First-principles data

crystal & symmetry & functional & result \\
\hline
B2 AsTh & - & r²SCAN & nearest neighbours (Th–As) 3.17 Å \\
triclinic F6IrSr & #2 & r²SCAN & field gradient Vzz (Sr) -3.16 ×10²¹ V/m²; field gradient's asymmetry (Sr) 0.50; quadrupole coupling size (Sr) 23.3 MHz; highest NQR line (Sr) 3.81 MHz \\